Computed values

crystal  symmetry  case  method  remark  result
amorphous W50Si20N30 with one added Ru atom  -  inserted into the largest voids, then relaxed, average over sites  r²SCAN  not checked against measurements; a learned potential made the glass; an estimate, as the glass settled further at some sites  formation energy in the Ru-rich limit (bulk Ru reference) 0.36 eV
TiSi  Pnma  interstitial Cd  r²SCAN  not checked against measurements; it pushes an atom of Si off its site  Cd defect formation energy (reference: elemental bulk Cd) 5.88 eV
Ta4N3  I4/mmm  interstitial Pd, vacancy-ordered rock-salt structure  PBEsol on r2SCAN geometries  not checked against measurements  Pd defect formation energy (reference: elemental bulk Pd) 4.52 eV
interstitial Ti solute atom in hydrogenated amorphous silicon carbonitride SiCN:H (21% H)  -  total charge +1, E_F halfway between the band edges, sample mean over cells with the metal at each cell's lowest-energy site  r2SCAN+rVV10 on r2SCAN geometries  not checked against measurements; the glass is a bond-switching model; the guest binds to a flaw of the glass in some cells  formation energy in the Ti-rich limit (bulk Ti reference) -1.81 eV; solution energy relative to a free Ti atom -6.69 eV
Mo3Al  Pm-3n  P trapped at a vacancy of Al, P next to 12 Mo, including the vacancy's formation, P taken from PH3 with release of H2, removed Al referred to the pure element  r2SCAN+rVV10 on rescaled r2SCAN geometries  not checked against measurements  E_sol (no ZPE) -0.05 eV; solution energy with zero-point vibrational energy (ZPVE) evaluated at the r2SCAN level -0.24 eV
extra Ag atom in amorphous hydrogenated SiC (SiC:H) containing 42% H  -  total charge -1, E_F halfway between the band edges, sample mean over cells with the metal at each cell's lowest-energy site  r²SCAN  not checked against measurements; the glass is a bond-switching model  formation energy in the Ag-rich limit (bulk Ag reference) 1.99 eV; solution energy relative to a free Ag atom -0.88 eV
VN  P-6m2  substitutional Ti on the vanadium site  PBEsol on r2SCAN geometries  not checked against measurements  Ti impurity formation energy, referenced to bulk Ti and bulk V -0.21 eV
Pd2Si  P-62m  Y on Si's site, the lowest of the inequivalent sites  RPBE on r2SCAN geometries  not checked against measurements  Y impurity formation energy, referenced to bulk Y and bulk Si 0.05 eV